First-principles data

Task: estimate the r²SCAN+U result for LiTl2CeF6 (Fm-3m).
Answer: density 6.78 g/cm³ and formation energy ΔEcp relative to the most competing phases 93 meV atom⁻¹